Calculated properties

Cs3TbF6 in Fm-3m, No. 225 by r²SCAN -> magnetic moment 0.6 μB per atom